| Crystal | Space group | Functional | Remark | Energy of mixing from InAlBAs3 and GaAlBAs3 in the Pm structure [meV/atom] |
|---|---|---|---|---|
| Al₂GaInB₂As₆ | Pm, monoclinic | PBEsol+D3(BJ) | doubtful: it includes the strain energy of another functional's geometry | 1.277 |